O vacancy with added 2 H near the interface of nitrided SiO2 on the polar faces of 4H-SiC, 0.9 Å into the amorphous SiO2 from interface 1, the Si face, (0001), of 4H-SiC against nitrided SiO2; HSE (remark: one site in one model; this method missed its lab check); isotropic hyperfine constant a<sub>iso</sub> for C-13 on the atom carrying the most spin, charge state +1: 91.8 MHz